Simulation summary

LaBiO2S [P3m1] / r²SCAN / average volume per atom: 19.2 Å³/atom